GaZn2HgCu3SiTe8 (P-4) by HSE06 → volume 28.3 Å³/atom
MgI (P63/mmc) by r²SCAN+rVV10 → density 3.44 g/cm³, energy above competing phases 218 meV/atom, cohesive energy 2.33 eV/atom
stannite Cu2HgSiTe4 (I-42m) by strained cells' stresses (r²SCAN+rVV10) → longitudinal modulus, as AMSET was given it 89 GPa
V6HfLi2N9 (P63/mcm), double counting: following, bands: r2scan, kelvin: 600, wavelength: 5000 by r²SCAN+DMFT at 600 K with no U on the anions, paramagnetic, from the conductivity under 0.5 eV → plasma energy of the conductivity under 0.5 eV by DMFT 3.15 eV